| crystal | space group | case | theory | remark | isotropic ²⁹Si hyperfine coupling a [MHz] | axial ²⁹Si hyperfine coupling b (A∥ = a + 2b) [MHz] |
|---|---|---|---|---|---|---|
| diamond cubic silicon | Fd-3m | complex formed by germanium on a lattice site and the silicon self-interstitial, charge +1, spin 1/2, about Cs symmetry, nucleus: Si with 4 Si at 2.35 to 2.38 Å, 3.06 Å from the atom with the most spin, mean of 2 alike | DD-PBE0 on HSE06 geometries | this charge is never the stable one; the isotropic part lacks core polarization | -16.9 | -1.61 |